Calculated properties

According to r²SCAN+rVV10, initially bare NiSi(010), in the setting Pnma, whose b is the shortest axis, after adsorbing 14.2 Br per nm² (1.13 nm² cell) (remark: a rebuilt layer, which a real surface needn't reach; from a provisional projection; the starting surface has a lower form) has an ICOHP_avg,after of retained Ni–Si back bonds for surface Ni coordinated by 1 added Br of -2.15 eV.